Within DFT-r2SCAN, W on Ga's site near the interface of amorphous Al2O3 on β-Ga2O3(-201) (7.0 Å into the β-Ga2O3 from interface 1) (remark: one site in one model; one charge is only metastable) is found to have a Fermi-level position of the +1/0 charge-state crossover above the β-Ga$_{2}$O$_{3}$ VBM of 3.25 eV.